Calculated properties

* amorphous Al2O3 with 7.2 OH per nm², reaction [C2H5O]* + Hf(NMe2)4 → NMe2* + [C2H5O]Hf(NMe2)3 (Hf(NMe2)4 = tetrakis(dimethylamido)hafnium) at a full inhibitor layer of ethanol (bound by EtOH + OH* → C2H5O* + H2O; 5.4 per nm²), less one molecule per cell,, 1.11 nm² cell: ωB97M-V//r²SCAN+rVV10 (remark: not checked against measurements; one patch of a glass that a learned potential made; the slab has a lower form) energy of the adsorbed products relative to the separated reactants -0.74 eV